| Formula | Symmetry | Theory | ΔEf [eV per atom] |
|---|---|---|---|
| NiAl5 | No. 38 | MACE-MPA-0 (machine-learned potential) | -0.11 |
| Ni4PdCuSn2 | No. 166 | PBE | -0.19 |